Calculated properties

Task: estimate the DFT-r2SCAN result for rhombohedral As6GaIn6Sb (R3m, rhombohedral) (under biaxial strain of +1.2% in the (0001) plane).
Answer: calculated band gap 0.00 eV

Q: What does HISS give for orthorhombic BPRu2Y (Cmcm, orthorhombic)?
A: The calculated band gap is 0.00 eV.

Task: estimate the DFT-HSE06 result for monoclinic NaTiHfTe4 (sodium titanium hafnium telluride) (Cm, monoclinic).
Answer: calculated band gap 0.00 eV

Q: What does DFT-HSE06 give for monoclinic Ni-Ag-Cu compound Ni2AgCu5 (C2/m, monoclinic) (under biaxial strain of +2% in the (010) plane)?
A: The calculated band gap is 0.00 eV.

Task: estimate the DFT (LDA) result for ZrMo2O8 (P-3m1) (+1% uniaxial strain along [11-20]) (remark: doubtful: the cells may differ in a second way, such as a distortion that only some of them made, so their differences needn't come from the stated change).
Answer: calculated band gap 2.86 eV

Q: What does DFT-HSE06 give for Hf7AlN2 (Fm-3m) (on the lattice of Ti7AlN2)?
A: The calculated band gap is 0.00 eV.

Task: estimate the HISS result for rhombohedral Pt-Zn compound Pt3Zn4 (R-3m, rhombohedral).
Answer: calculated band gap 0.00 eV

Q: What does rev-vdW-DF2 give for trigonal TaW2SnS8 (tantalum tungsten tin sulfide) (P3m1, trigonal) (uniaxial strain ∥ [11-20]: +2%)?
A: The calculated band gap is 0.00 eV.